[r²SCAN+rVV10] T-phase (P42/nmc) HfO2 (110) film with 6 layers of metal ions and vacuum on both sides, Miller indices refer to a 3.6 × 3.6 × 5.2 Å cell, 2 O per 26 Å² cell on each surface replaced by 2 F each (remark: not checked against measurements; it may have no barrier to the lower form; the bare film was held to its symmetry; only metastable): ΔE per O → 2 F exchange vs. the bare slab (HF in, H2O out, negative if favorable) = -3.006 eV, change in ionization potential relative to the bare film (from the bulk VBM, averaged over both surfaces) = 0.00 eV